DFT results

When vacancy-assisted osmium migration in rhenium in No. 194 (replacing rhenium, with a rhenium-site vacancy as its partner) is calculated with r2SCAN, the net atomic charge of Os from Bader analysis, lowest-energy state is -0.51 e, the Os magnetic moment in the lowest-energy configuration is 0 μB, the defect-induced volume change upon relaxation, lowest-energy state is -5.5 Å³ and the shortest Os–Re interatomic distance in the most stable configuration is 2.70 Å.

We ran r2SCAN on Os on Si's site in CoSi2 in Fm-3m and found that its Os Bader charge is -0.25 e, its μ(Os) is 0 μB, its Ω_rel is 3.8 Å³, its shortest osmium-cobalt distance is 2.30 Å and its shortest osmium-silicon distance is 2.68 Å.

When the osmium interstitial in niobium nitride in No. 187 is calculated with r2SCAN, the Os Bader charge is -0.40 e, the μ(Os) is 0 μB, the Ω_rel is 25.3 Å³, the shortest osmium-nitrogen distance is 1.90 Å and the shortest osmium-niobium distance is 2.32 Å.